Simulation summary

| formula | space group | method | reflectance at 450 nm [%] | reflectance at 550 nm [%] | reflectance at 633 nm [%] | reflectance at 650 nm [%] |
|---|---|---|---|---|---|---|
| Y4CAsSe2 | P2/m, no. 10 | r2SCAN meta-GGA | 28 | 33 | 30 | 29 |